Simulation summary

## B6 Ca1 Co12 (R3̄m), treated as non-magnetic
r²SCAN results
K0: 230 GPa